DFT results

We ran SG4 on Ta₄ZrNb (No. 10) (remark: doubtful: it includes the strain energy of another functional's geometry) and found that its energy of mixing from Ta2Nb and Ta2Zr in the I4/mmm structure is 27.23 meV/atom.